Relaxed structures from a DFT study of an adatom of Pt on free-standing monolayer 1T-PtS2

They can include metastable forms and reference structures, such as a clean host or a free molecule. Learned potentials proposed many of the starting structures, and made any amorphous part.

A slab (Pt26S50, charge -2), relaxed in HSE06:
76
Lattice="17.6268 0 0 -8.8134 15.2653 0 0 0 18" pbc="T T F"
S 3.578 10.207 7.432
S 3.527 4.035 7.54
S 5.325 7.018 7.496
S 1.781 7.104 7.48
S 7.264 9.916 7.467
S -0.007 10.202 7.48
S -1.792 13.249 7.54
S 8.845 13.248 7.463
S 1.69 13.314 7.496
S 5.169 13.545 7.468
S 1.737 0.99 7.56
S 5.273 1.008 7.562
S 8.78 1.042 7.585
S 12.303 1.086 7.615
S 7.055 4.029 7.585
S -0.018 4.057 7.569
S 10.56 4.061 7.619
S 14.091 4.082 7.643
S -1.768 7.12 7.552
S 8.855 7.058 7.615
S 12.343 7.109 7.643
S -3.546 10.168 7.569
S -5.325 13.221 7.56
S 15.813 1.054 7.668
S 10.582 10.115 7.668
Pt 6.865 12.104 7.987
Pt 5.352 9.118 8.649
Pt 3.522 12.287 8.649
Pt 3.533 6.092 8.734
Pt 1.797 9.179 8.662
Pt -0.008 12.225 8.734
Pt 10.55 0.022 8.804
Pt 1.751 3.038 8.778
Pt 5.27 3.031 8.795
Pt 8.8 3.045 8.841
Pt -3.502 6.12 8.846
Pt 0.02 6.119 8.753
Pt 7.057 6.073 8.804
Pt -1.741 9.17 8.753
Pt -3.544 12.209 8.778
Pt 10.542 12.167 8.828
Pt -5.327 15.243 8.791
Pt -1.791 15.26 8.795
Pt 8.758 15.258 8.828
Pt 14.061 0.089 8.917
Pt -1.763 3.081 8.864
Pt 12.329 3.086 8.874
Pt 10.6 6.081 8.874
Pt -5.264 9.144 8.864
Pt 8.87 9.08 8.917
S 5.443 11.283 9.608
S 0.058 8.175 9.936
S 3.542 8.172 9.891
S 1.798 11.193 9.891
S 3.497 2.02 10.011
S 7.02 2.017 10.044
S 0.018 2.051 10.043
S 1.77 5.102 9.981
S 5.261 5.078 10.004
S 7.015 8.106 10.008
S -5.265 11.202 10.043
S -1.747 11.193 9.981
S -7.111 14.213 10.018
S -3.553 14.231 10.011
S -0.022 14.229 10.004
S 3.477 14.234 10.009
S 10.564 2.038 10.078
S -1.71 5.142 10.052
S 8.809 5.076 10.078
S 12.379 5.112 10.112
S -3.452 8.16 10.052
S 14.092 2.157 10.158
S 10.677 8.073 10.158
S 9.152 10.964 10.37
S 7.021 14.656 10.37
Pt 7.557 12.504 10.568

A slab (Pt26S50, charge -2, net moment 2 μB), relaxed in HSE06:
76
Lattice="17.6268 0 0 -8.8134 15.2653 0 0 0 18" pbc="T T F"
Pt 6.865 12.103 7.541
S 7.177 9.874 7.563
S 5.092 13.49 7.564
S 12.275 1.076 7.74
S 8.833 7.038 7.739
S 1.795 7.134 7.748
S 0.025 10.199 7.749
S 8.851 13.252 7.699
S 1.734 0.989 7.808
S 5.248 0.994 7.812
S 8.77 1.014 7.778
S 15.843 1.044 7.803
S 7.026 4.034 7.778
S 0.006 4.07 7.775
S 3.523 4.054 7.783
S 10.547 4.054 7.759
S 14.096 4.082 7.777
S -1.746 7.133 7.753
S 5.308 7.1 7.753
S 12.346 7.113 7.777
S 10.588 10.146 7.803
S -3.523 10.182 7.775
S 3.603 10.221 7.756
S -5.327 13.219 7.808
S -1.778 13.236 7.783
S 1.752 13.258 7.753
Pt 10.559 0.014 8.987
Pt 14.057 0.078 9.001
Pt 1.748 3.044 9.012
Pt 5.266 3.036 9.023
Pt 8.795 3.042 9.004
Pt -1.766 3.076 9.014
Pt 12.324 3.079 9.001
Pt -3.506 6.117 8.997
Pt 0.023 6.123 8.979
Pt 3.541 6.116 8.989
Pt 7.055 6.083 8.987
Pt 10.592 6.08 9.001
Pt -5.27 9.144 9.014
Pt 8.859 9.081 9
Pt -1.736 9.17 8.979
Pt 1.809 9.186 8.959
Pt 5.363 9.186 8.965
Pt -3.541 12.204 9.012
Pt 0.016 12.221 8.989
Pt 10.515 12.161 9.037
Pt 3.587 12.263 8.965
Pt -5.334 15.239 9.042
Pt 8.739 15.238 9.037
Pt -1.788 15.254 9.023
S 7.035 2.026 10.248
S 10.569 2.046 10.225
S -0.019 2.06 10.249
S -1.737 5.124 10.223
S 1.766 5.105 10.219
S 5.283 5.089 10.226
S 8.82 5.077 10.225
S 12.369 5.105 10.242
S -3.481 8.145 10.223
S 7.073 8.115 10.198
S 0.04 8.165 10.189
S 3.554 8.17 10.194
S -5.277 11.166 10.249
S -1.746 11.189 10.219
S 1.802 11.205 10.193
S -7.127 14.203 10.246
S -0.002 14.243 10.227
S 3.514 14.279 10.199
S 3.494 2.025 10.253
S 14.083 2.121 10.262
S 10.641 8.082 10.262
S 5.251 11.173 10.303
S -3.549 14.225 10.253
S 9.012 10.933 10.438
S 6.924 14.549 10.438
Pt 7.239 12.32 10.459

A slab (Pt26S50, charge -2), relaxed in HSE06:
76
Lattice="17.6268 0 0 -8.8134 15.2653 0 0 0 18" pbc="T T F"
Pt 6.881 12.114 7.525
S 7.174 9.883 7.564
S 5.094 13.483 7.566
S 12.281 1.069 7.744
S 8.83 7.048 7.743
S 1.793 7.133 7.749
S 0.023 10.198 7.75
S 8.864 13.258 7.693
S 1.735 0.987 7.808
S 5.251 0.996 7.813
S 8.773 1.014 7.78
S 15.847 1.039 7.802
S 7.028 4.037 7.78
S 0.006 4.068 7.776
S 3.524 4.054 7.783
S 10.549 4.055 7.761
S 14.096 4.08 7.777
S -1.748 7.132 7.754
S 5.308 7.102 7.752
S 12.345 7.114 7.777
S -3.524 10.182 7.777
S 3.598 10.219 7.755
S 10.587 10.152 7.803
S -5.328 13.22 7.809
S -1.778 13.236 7.784
S 1.753 13.257 7.752
Pt 10.561 0.012 8.989
Pt 14.059 0.073 9.001
Pt 1.748 3.043 9.013
Pt 5.268 3.038 9.023
Pt 8.796 3.043 9.006
Pt -1.765 3.072 9.014
Pt 12.325 3.077 9.001
Pt -3.508 6.116 8.997
Pt 0.021 6.121 8.979
Pt 3.541 6.117 8.989
Pt 7.054 6.087 8.988
Pt 10.59 6.082 9.001
Pt -5.272 9.146 9.015
Pt 8.856 9.086 9.001
Pt -1.738 9.169 8.979
Pt 1.807 9.184 8.96
Pt 5.358 9.19 8.967
Pt -3.541 12.204 9.014
Pt 0.017 12.22 8.99
Pt 10.515 12.167 9.037
Pt 3.587 12.257 8.967
Pt -5.331 15.24 9.043
Pt 8.744 15.235 9.036
Pt -1.786 15.255 9.024
S 7.037 2.027 10.249
S 10.571 2.045 10.226
S -1.739 5.122 10.222
S 1.765 5.105 10.219
S 5.284 5.091 10.226
S 8.819 5.079 10.225
S 12.367 5.104 10.241
S -3.484 8.144 10.223
S 7.069 8.12 10.2
S 0.038 8.163 10.19
S 3.554 8.171 10.195
S -1.747 11.188 10.22
S 1.803 11.204 10.195
S -7.123 14.206 10.248
S 0 14.242 10.227
S 3.515 14.273 10.2
S 3.496 2.026 10.253
S -0.019 2.057 10.25
S 14.086 2.111 10.258
S 10.634 8.089 10.259
S -5.278 11.166 10.251
S 5.238 11.165 10.311
S -3.548 14.226 10.254
S 9.007 10.94 10.439
S 6.928 14.543 10.437
Pt 7.222 12.311 10.475

A slab (Pt26S50, charge +2), relaxed in HSE06:
76
Lattice="17.6268 0 0 -8.8134 15.2653 0 0 0 18" pbc="T T F"
S 5.225 0.989 7.248
S 8.825 1.004 7.221
S 3.495 4.077 7.227
S 7.04 4.077 7.192
S 10.594 4.068 7.221
S 5.267 7.148 7.227
S 12.349 7.123 7.235
S 8.807 7.193 7.248
S -1.757 13.222 7.235
S 1.705 1.024 7.269
S 12.439 0.96 7.342
S -0.033 4.047 7.311
S 14.137 4.04 7.313
S -1.759 7.116 7.279
S 1.753 7.13 7.272
S -3.516 10.172 7.256
S 0.009 10.178 7.279
S 3.53 10.218 7.311
S 7.017 10.224 7.269
S 10.575 10.203 7.257
S -5.311 13.219 7.257
S 1.807 13.215 7.313
S 8.84 13.215 7.342
S 15.866 0.931 7.52
S 5.364 13.272 7.52
Pt 7.038 0.006 8.44
Pt 5.284 3.054 8.426
Pt 8.809 3.056 8.427
Pt 7.048 6.11 8.426
Pt 10.565 6.115 8.44
Pt 3.507 0.017 8.462
Pt 10.571 0.001 8.505
Pt 1.76 3.058 8.494
Pt 12.336 3.058 8.505
Pt -0.003 6.106 8.507
Pt 3.522 6.109 8.47
Pt 14.1 6.104 8.493
Pt -5.282 9.153 8.47
Pt -1.76 9.158 8.492
Pt 1.761 9.162 8.507
Pt 5.283 9.16 8.494
Pt 8.79 9.167 8.462
Pt -6.997 12.182 8.546
Pt -3.516 12.211 8.47
Pt 0.001 12.215 8.493
Pt 15.866 3.046 8.597
Pt 7.111 12.129 8.592
Pt 3.533 12.215 8.597
Pt -8.71 15.256 8.592
Pt 14.084 0.011 8.798
S 5.312 5.075 9.647
S 3.539 2.037 9.693
S 7.048 2.049 9.656
S 10.541 2.057 9.695
S -1.769 5.113 9.748
S 1.78 5.085 9.714
S 8.8 5.085 9.656
S 12.295 5.106 9.684
S -3.536 8.141 9.703
S 0.001 8.142 9.722
S 3.538 8.129 9.714
S 7.056 8.129 9.693
S 10.551 8.156 9.68
S -5.233 11.163 9.727
S -1.768 11.205 9.704
S 1.739 11.188 9.748
S -3.55 14.263 9.68
S -0.037 14.277 9.684
S 0.051 2.035 9.809
S 5.315 11.152 9.809
S 14.047 2.14 9.854
S 3.408 14.243 9.854
S 8.934 11.344 9.979
S -7.119 14.069 9.979
Pt 8.189 13.591 10.529
S 6.388 14.631 10.808

A slab (Pt26S50, charge +1, net moment 1 μB), relaxed in HSE06:
76
Lattice="17.6268 0 0 -8.8134 15.2653 0 0 0 18" pbc="T T F"
S 1.757 1.034 7.126
S 3.543 4.085 7.082
S 7.08 4.061 7.11
S 1.752 7.139 7.135
S 5.302 7.128 7.108
S 5.256 0.99 7.153
S 8.825 1.002 7.161
S -0.023 4.074 7.152
S 10.614 4.051 7.175
S 14.118 4.05 7.214
S -1.775 7.135 7.178
S 8.837 7.134 7.151
S 12.347 7.131 7.186
S -3.542 10.193 7.209
S -0.017 10.186 7.185
S 3.513 10.195 7.183
S 7.066 10.206 7.201
S 10.568 10.211 7.235
S -5.341 13.229 7.245
S -1.787 13.222 7.185
S 1.767 13.223 7.207
S 12.411 0.988 7.252
S 15.886 0.962 7.321
S 5.288 13.226 7.303
S 8.768 13.238 7.34
Pt 1.787 3.089 8.334
Pt 5.302 3.063 8.325
Pt 3.533 6.112 8.33
Pt 7.061 6.1 8.342
Pt 3.52 0.041 8.412
Pt 7.042 0.005 8.383
Pt 8.825 3.049 8.373
Pt 12.356 3.045 8.441
Pt -1.748 3.056 8.444
Pt -3.523 6.106 8.413
Pt -0.001 6.115 8.376
Pt 10.584 6.099 8.392
Pt 5.279 9.138 8.376
Pt 8.811 9.143 8.419
Pt -1.773 9.164 8.413
Pt 1.75 9.157 8.39
Pt 12.334 9.156 8.429
Pt -3.545 12.22 8.437
Pt -0.017 12.214 8.414
Pt 1.763 15.263 8.42
Pt 0.116 0.068 8.453
Pt 3.499 12.196 8.463
Pt 7 12.161 8.546
Pt 10.551 12.19 8.514
Pt 5.296 15.246 8.565
S 5.296 5.082 9.544
S 10.565 2.039 9.638
S 0.077 2.101 9.639
S 3.542 2.092 9.584
S 7.045 2.054 9.585
S -1.747 5.105 9.629
S 1.786 5.097 9.566
S 8.808 5.081 9.591
S 12.336 5.089 9.637
S -3.529 8.135 9.638
S -0.002 8.134 9.615
S 3.522 8.116 9.585
S 7.037 8.105 9.597
S 10.569 8.116 9.637
S -1.775 11.2 9.642
S 1.725 11.174 9.647
S -3.542 14.284 9.635
S -0.023 14.267 9.619
S 14.12 2.063 9.717
S 5.227 11.098 9.684
S 8.797 11.137 9.721
S -5.281 11.174 9.686
S 3.465 14.236 9.707
S -7.06 14.204 9.783
S 6.628 13.933 10.064
Pt 8.565 14.425 10.918

A slab (Pt26S50, charge +1, net moment 1 μB), relaxed in HSE06:
76
Lattice="17.6268 0 0 -8.8134 15.2653 0 0 0 18" pbc="T T F"
S 5.25 1.004 7.22
S 8.825 1.01 7.188
S 3.501 4.074 7.246
S 7.038 4.077 7.187
S 10.589 4.062 7.187
S 5.275 7.147 7.247
S 12.366 7.107 7.211
S 8.807 7.155 7.212
S -3.497 10.162 7.226
S 10.588 10.165 7.215
S -5.274 13.228 7.22
S -1.737 13.215 7.214
S 1.726 1.016 7.278
S 12.415 0.974 7.299
S -0.019 4.033 7.321
S 14.148 4.039 7.298
S -1.739 7.106 7.266
S 1.769 7.122 7.277
S 0.029 10.168 7.268
S 3.551 10.214 7.325
S 7.035 10.218 7.284
S 1.814 13.206 7.3
S 8.818 13.226 7.316
S 15.844 0.935 7.52
S 5.353 13.289 7.525
Pt 7.053 0 8.418
Pt 5.291 3.051 8.432
Pt 8.812 3.054 8.407
Pt 7.055 6.105 8.431
Pt 10.579 6.102 8.414
Pt -5.267 9.141 8.437
Pt -3.501 12.204 8.44
Pt 3.54 0.002 8.465
Pt 10.565 0.001 8.473
Pt 1.769 3.043 8.511
Pt 12.333 3.061 8.473
Pt -3.514 6.098 8.478
Pt 0.01 6.097 8.507
Pt 3.532 6.105 8.486
Pt 8.823 9.144 8.46
Pt -1.746 9.15 8.474
Pt 1.776 9.157 8.509
Pt 5.303 9.162 8.514
Pt -6.998 12.179 8.46
Pt 0.012 12.207 8.48
Pt 15.867 3.041 8.598
Pt 3.538 12.217 8.602
Pt 7.119 12.157 8.593
Pt -8.728 15.241 8.58
Pt 14.041 0.035 8.783
S 7.06 2.037 9.64
S 8.818 5.08 9.638
S 3.558 2.028 9.701
S 10.545 2.054 9.664
S -1.761 5.114 9.746
S 1.785 5.079 9.726
S 5.318 5.072 9.667
S 12.311 5.101 9.667
S -3.523 8.139 9.683
S 0.008 8.137 9.716
S 3.547 8.129 9.727
S 7.079 8.116 9.698
S 10.586 8.125 9.653
S -5.243 11.167 9.67
S -1.76 11.194 9.685
S 1.741 11.182 9.748
S -3.509 14.247 9.66
S -0.026 14.267 9.668
S 0.046 2.02 9.808
S 14.029 2.157 9.838
S 5.325 11.166 9.815
S 8.923 11.202 9.783
S -7.02 14.137 9.793
S 3.382 14.253 9.838
Pt 8.107 13.662 10.505
S 6.284 14.669 10.813

A slab (Pt26S50), relaxed in HSE06:
76
Lattice="17.6268 0 0 -8.8134 15.2653 0 0 0 18" pbc="T T F"
S 3.535 4.048 7.191
S 7.063 4.027 7.19
S 10.58 4.05 7.221
S -1.772 7.137 7.25
S 1.754 7.128 7.211
S 5.284 7.084 7.158
S 8.818 7.119 7.193
S 12.337 7.139 7.241
S 7.041 10.118 7.166
S 1.751 0.984 7.291
S 5.289 0.983 7.25
S 8.838 0.983 7.268
S 12.378 0.973 7.331
S -0.018 4.07 7.263
S 14.109 4.07 7.28
S -3.539 10.188 7.279
S -0.005 10.19 7.259
S 3.524 10.206 7.25
S 10.562 10.21 7.305
S -5.322 13.222 7.331
S -1.763 13.219 7.283
S 1.796 13.229 7.32
S 15.855 1.028 7.418
S 5.362 13.272 7.465
S 8.77 13.277 7.451
Pt 5.294 3.038 8.436
Pt 3.527 6.092 8.411
Pt 7.049 6.076 8.396
Pt 10.569 6.098 8.438
Pt 5.279 9.111 8.413
Pt 3.528 0 8.521
Pt 8.818 3.037 8.454
Pt 1.774 3.069 8.461
Pt 12.334 3.061 8.492
Pt -3.532 6.122 8.478
Pt 0 6.121 8.463
Pt 8.8 9.112 8.468
Pt -1.765 9.167 8.484
Pt 1.764 9.158 8.458
Pt 12.329 9.163 8.497
Pt 7.067 12.051 8.538
Pt -3.528 12.212 8.517
Pt 0.007 12.209 8.507
Pt -1.757 15.255 8.494
Pt 1.775 15.254 8.54
Pt -1.764 3.096 8.552
Pt -7.055 12.225 8.587
Pt 3.545 12.204 8.555
Pt 14.107 0.041 8.681
Pt 0.002 0.08 8.655
S 5.293 5.081 9.63
S 7.027 8.082 9.643
S 7.051 2.04 9.686
S 3.539 2.062 9.692
S 10.568 2.052 9.721
S 1.779 5.108 9.666
S 8.801 5.081 9.651
S 12.317 5.107 9.687
S -1.761 5.15 9.723
S -3.53 8.147 9.708
S 0.009 8.147 9.689
S 3.53 8.111 9.652
S 10.559 8.113 9.694
S 5.283 11.073 9.723
S -1.759 11.191 9.723
S 1.759 11.165 9.723
S -0.005 14.242 9.74
S -3.513 14.253 9.738
S 14.063 2.142 9.801
S 0.053 2.156 9.775
S 8.817 11.144 9.789
S -5.272 11.177 9.756
S 3.506 14.231 9.824
S -7.026 14.272 9.813
S 7.081 14.938 10.254
Pt 7.658 12.95 10.842

A slab (Pt26S50), relaxed in HSE06:
76
Lattice="17.6268 0 0 -8.8134 15.2653 0 0 0 18" pbc="T T F"
S 8.788 1.024 7.199
S 1.765 1.054 7.247
S 7.027 4.08 7.216
S 10.573 4.059 7.203
S 8.797 7.116 7.208
S 12.363 7.103 7.219
S -3.497 10.172 7.239
S 10.589 10.154 7.225
S -1.746 13.224 7.239
S 5.227 1.006 7.258
S 12.383 1.006 7.293
S -0.021 4.048 7.324
S 14.137 4.04 7.311
S 3.513 4.098 7.263
S -1.74 7.114 7.275
S 1.775 7.139 7.302
S 5.279 7.158 7.283
S 0.033 10.176 7.291
S -5.286 13.24 7.253
S 1.818 13.204 7.329
S 3.562 10.225 7.383
S 7.034 10.26 7.36
S 8.799 13.219 7.373
S 15.829 0.934 7.535
S 5.369 13.281 7.595
Pt 7.036 0.006 8.446
Pt 8.801 3.057 8.43
Pt 10.578 6.096 8.427
Pt -5.267 9.138 8.447
Pt 0.101 0.01 8.546
Pt 3.522 0.013 8.496
Pt 10.55 0.009 8.478
Pt 1.769 3.063 8.512
Pt 5.282 3.06 8.462
Pt 12.328 3.066 8.49
Pt -3.515 6.1 8.487
Pt 0.007 6.106 8.519
Pt 3.533 6.119 8.516
Pt 7.052 6.11 8.464
Pt 8.834 9.138 8.473
Pt -1.748 9.157 8.488
Pt 1.777 9.167 8.544
Pt -7.01 12.164 8.487
Pt -3.511 12.209 8.464
Pt 0.008 12.214 8.504
Pt 15.859 3.042 8.603
Pt 5.308 9.182 8.575
Pt 3.542 12.225 8.654
Pt 7.146 12.185 8.717
Pt 14.009 0.037 8.785
S 3.539 2.044 9.723
S 7.048 2.041 9.67
S 10.539 2.055 9.676
S 1.774 5.091 9.744
S 5.308 5.078 9.701
S 8.822 5.084 9.66
S 12.318 5.108 9.688
S -3.521 8.14 9.694
S 0 8.142 9.735
S 7.094 8.118 9.728
S 10.596 8.114 9.659
S -5.245 11.156 9.687
S -1.767 11.197 9.704
S -3.525 14.245 9.696
S -0.036 14.274 9.687
S 0.051 2.036 9.793
S 14.027 2.148 9.845
S -1.762 5.118 9.753
S 3.541 8.137 9.769
S 8.937 11.109 9.778
S 1.727 11.19 9.785
S -7.07 14.108 9.814
S 3.364 14.28 9.845
S 5.323 11.176 9.888
Pt 8.158 13.912 10.54
S 6.074 14.362 10.801

A slab (Pt26S50, charge -1, net moment 1 μB), relaxed in HSE06:
76
Lattice="17.6268 0 0 -8.8134 15.2653 0 0 0 18" pbc="T T F"
S 5.327 7.043 7.544
S 1.784 7.112 7.523
S 7.285 9.911 7.519
S 0.001 10.201 7.523
S 3.587 10.212 7.475
S 8.847 13.249 7.476
S 1.713 13.304 7.544
S 5.175 13.566 7.52
S 1.719 0.985 7.592
S 5.255 0.999 7.59
S 8.781 1.035 7.604
S 12.305 1.086 7.644
S 3.521 4.042 7.569
S 7.05 4.033 7.604
S -0.019 4.065 7.604
S 10.564 4.063 7.64
S -1.762 7.124 7.593
S 8.856 7.06 7.643
S -3.539 10.164 7.603
S -5.337 13.209 7.591
S -1.789 13.24 7.569
S 15.81 1.066 7.692
S 14.095 4.089 7.673
S 12.352 7.109 7.672
S 10.591 10.105 7.69
Pt 6.854 12.098 7.977
Pt 5.366 9.115 8.695
Pt 1.805 9.183 8.707
Pt 3.526 12.301 8.695
Pt 10.544 0.028 8.831
Pt 1.75 3.038 8.807
Pt 5.267 3.029 8.816
Pt 0.025 6.123 8.793
Pt 3.536 6.096 8.771
Pt 7.059 6.064 8.83
Pt -1.735 9.172 8.793
Pt -3.544 12.208 8.806
Pt -0.003 12.226 8.771
Pt -5.333 15.239 8.816
Pt -1.794 15.259 8.816
Pt 14.049 0.118 8.949
Pt 8.798 3.044 8.856
Pt -1.762 3.09 8.896
Pt 12.328 3.091 8.898
Pt -3.497 6.122 8.88
Pt 10.604 6.077 8.898
Pt -5.256 9.141 8.894
Pt 8.89 9.054 8.947
Pt 10.54 12.159 8.855
Pt 8.749 15.261 8.857
S 5.445 11.285 9.652
S 3.553 8.175 9.934
S 1.805 11.201 9.934
S 3.498 2.015 10.034
S 1.778 5.098 10.012
S 5.267 5.07 10.031
S 0.066 8.18 9.976
S -1.747 11.202 10.012
S -7.109 14.213 10.041
S -3.556 14.234 10.033
S -0.027 14.238 10.031
S 0.018 2.047 10.072
S 7.019 2.017 10.06
S 10.556 2.043 10.098
S -1.707 5.143 10.088
S 8.81 5.067 10.097
S 12.376 5.11 10.137
S 7.028 8.091 10.05
S -3.451 8.162 10.087
S -5.269 11.203 10.071
S 3.47 14.252 10.051
S 14.088 2.159 10.184
S 10.677 8.068 10.182
S 9.144 10.933 10.381
S 6.989 14.666 10.383
Pt 7.531 12.49 10.525

A slab (Pt26S50, charge -1, net moment 1 μB), relaxed in HSE06:
76
Lattice="17.6268 0 0 -8.8134 15.2653 0 0 0 18" pbc="T T F"
S 1.982 1.136 7.124
S 3.587 4.115 7.242
S 5.335 1.027 7.283
S 8.838 1.027 7.334
S -0.022 4.058 7.296
S 7.105 4.084 7.3
S -1.784 7.12 7.322
S 1.764 7.13 7.293
S 5.318 7.125 7.293
S 8.839 7.129 7.345
S -3.547 10.18 7.345
S -0.016 10.179 7.331
S -1.77 13.231 7.336
S 12.378 1.001 7.43
S 14.091 4.048 7.384
S 10.608 4.064 7.37
S 12.336 7.125 7.362
S 3.517 10.192 7.366
S 7.061 10.191 7.379
S 10.556 10.192 7.393
S -5.317 13.23 7.358
S 1.765 13.226 7.391
S 15.805 0.931 7.487
S 5.262 13.228 7.521
S 8.719 13.217 7.478
Pt 3.563 0.037 8.525
Pt 7.06 0.007 8.548
Pt 0.11 0.065 8.466
Pt 1.81 3.085 8.458
Pt 5.318 3.071 8.494
Pt -0.001 6.099 8.519
Pt 3.539 6.115 8.508
Pt 7.066 6.109 8.543
Pt -1.752 3.033 8.589
Pt 12.353 3.044 8.632
Pt 8.831 3.056 8.568
Pt -3.523 6.1 8.578
Pt 10.586 6.106 8.589
Pt 1.745 9.148 8.552
Pt 5.275 9.141 8.566
Pt -1.776 9.155 8.554
Pt 8.81 9.159 8.604
Pt 12.331 9.164 8.588
Pt -3.54 12.22 8.566
Pt -0.021 12.205 8.576
Pt 10.551 12.217 8.619
Pt 1.751 15.259 8.608
Pt 3.485 12.189 8.66
Pt 6.979 12.171 8.74
Pt 5.254 15.232 8.775
S 0.099 2.059 9.7
S 3.553 2.08 9.703
S 1.773 5.098 9.729
S 5.29 5.091 9.735
S 7.049 2.044 9.761
S 10.564 2.031 9.832
S -1.736 5.096 9.777
S 8.812 5.09 9.796
S 12.348 5.097 9.827
S -3.522 8.141 9.795
S -0.012 8.122 9.762
S 3.504 8.123 9.772
S 7.034 8.123 9.793
S 10.579 8.136 9.821
S -5.279 11.2 9.811
S -1.782 11.186 9.787
S 1.7 11.151 9.824
S -0.025 14.238 9.807
S -7.037 14.286 9.786
S -3.517 14.259 9.785
S 14.123 2.062 9.891
S 5.209 11.092 9.882
S 8.814 11.176 9.876
S 3.418 14.216 9.916
S 6.478 13.868 10.354
Pt 8.516 14.395 10.876

A slab (Pt26S50, charge -1, net moment 1 μB), relaxed in HSE06:
76
Lattice="17.6268 0 0 -8.8134 15.2653 0 0 0 18" pbc="T T F"
S 8.795 6.979 7.08
S 5.298 1.026 7.197
S 8.831 0.996 7.201
S 7.023 4.044 7.169
S 10.563 4.052 7.155
S 5.253 7.135 7.227
S 12.347 7.132 7.21
S -1.733 13.214 7.242
S 12.382 0.963 7.317
S 14.151 4.034 7.323
S 3.491 4.061 7.262
S -1.748 7.114 7.278
S 1.75 7.124 7.287
S -3.511 10.176 7.254
S 0.017 10.176 7.289
S 3.53 10.232 7.345
S 7.018 10.215 7.277
S 10.547 10.249 7.306
S -5.269 13.228 7.259
S 1.817 13.21 7.35
S 1.684 1.001 7.373
S -0.03 4.021 7.378
S 8.815 13.256 7.472
S 15.854 0.922 7.649
S 5.359 13.308 7.614
Pt 7.061 0.001 8.435
Pt 5.284 3.049 8.445
Pt 8.804 3.048 8.398
Pt 7.043 6.086 8.391
Pt 10.556 6.097 8.382
Pt 8.785 9.143 8.407
Pt 3.557 0.007 8.486
Pt 10.564 -0.001 8.514
Pt 12.32 3.072 8.47
Pt -0.004 6.102 8.53
Pt 3.519 6.102 8.487
Pt 14.095 6.11 8.48
Pt -1.761 9.155 8.493
Pt 1.766 9.16 8.525
Pt 5.288 9.153 8.504
Pt 12.328 9.162 8.459
Pt -3.502 12.208 8.477
Pt 0.01 12.207 8.514
Pt 1.753 3.041 8.573
Pt -6.993 12.24 8.591
Pt 15.857 3.049 8.667
Pt 7.113 12.123 8.652
Pt 3.54 12.222 8.655
Pt -8.734 15.225 8.768
Pt 14.02 0.08 8.851
S 7.057 2.038 9.646
S 8.803 5.082 9.604
S 7.075 8.095 9.638
S 10.532 8.124 9.615
S 3.566 2.032 9.729
S 10.539 2.07 9.671
S 5.302 5.084 9.672
S 12.295 5.119 9.664
S -3.544 8.142 9.69
S -0.005 8.142 9.734
S 3.531 8.121 9.732
S -5.227 11.168 9.727
S -1.762 11.189 9.717
S -3.493 14.258 9.678
S -0.03 14.259 9.712
S -1.784 5.147 9.774
S 1.776 5.098 9.753
S 5.312 11.122 9.839
S 1.732 11.171 9.782
S -6.891 14.25 9.836
S 0.038 2.058 9.91
S 13.986 2.193 9.87
S 3.385 14.263 9.897
S 8.93 11.537 10.068
Pt 7.882 13.576 10.605
S 6.413 15.142 10.92

A slab (Pt26S50, charge -2), relaxed in HSE06:
76
Lattice="17.6268 0 0 -8.8134 15.2653 0 0 0 18" pbc="T T F"
S 8.811 6.613 6.947
S 5.27 7.096 7.234
S 7.033 3.932 7.268
S 3.536 4.024 7.317
S 10.579 3.967 7.279
S 1.748 7.149 7.325
S 12.326 7.157 7.3
S 5.288 0.948 7.428
S 8.839 0.912 7.425
S -0.023 4.066 7.393
S 14.101 4.051 7.394
S -1.772 7.159 7.351
S -3.536 10.224 7.436
S -0.001 10.207 7.426
S 3.52 10.244 7.439
S 7.022 10.216 7.355
S 12.38 0.924 7.503
S 1.745 0.964 7.51
S 10.54 10.342 7.509
S -1.763 13.206 7.484
S 1.823 13.209 7.54
S 15.851 1.015 7.64
S -5.335 13.227 7.566
S 5.423 13.254 7.773
S 8.763 13.277 7.795
Pt 7.051 6.022 8.398
Pt 10.55 6.049 8.431
Pt 8.812 3.003 8.543
Pt 3.529 6.094 8.508
Pt 5.293 9.108 8.54
Pt 8.777 9.18 8.484
Pt 5.285 3.022 8.58
Pt 1.768 3.081 8.618
Pt 12.329 3.052 8.613
Pt -0.007 6.131 8.574
Pt 14.075 6.132 8.556
Pt -1.776 9.168 8.623
Pt 1.768 9.158 8.613
Pt 12.293 9.171 8.6
Pt 3.523 0.009 8.748
Pt -1.775 3.114 8.703
Pt -3.535 12.206 8.723
Pt 0.013 12.198 8.705
Pt -1.759 15.237 8.683
Pt 1.781 15.237 8.734
Pt 3.573 12.191 8.799
Pt -0.011 0.118 8.921
Pt 14.104 0.064 8.916
Pt 7.12 12.03 8.901
Pt -7.054 12.262 8.904
S 7.1 8.034 9.602
S 10.468 8.078 9.639
S 5.286 5.097 9.735
S 8.796 5.068 9.658
S 7.052 2.048 9.831
S 1.776 5.133 9.784
S 12.308 5.13 9.772
S -1.781 5.184 9.831
S -3.558 8.13 9.801
S -0.001 8.133 9.821
S 3.536 8.083 9.773
S 3.517 2.094 9.885
S 10.564 2.068 9.853
S 1.758 11.138 9.92
S -1.758 11.165 9.905
S -0.004 14.233 9.943
S 0.042 2.224 9.962
S 14.06 2.189 9.976
S 5.289 11.003 9.964
S -5.257 11.132 9.955
S -3.513 14.253 9.953
S 3.507 14.241 10.057
S -7.019 14.344 10.105
S 8.897 11.295 10.336
S 7.03 15.133 10.567
Pt 7.858 13.175 11.053
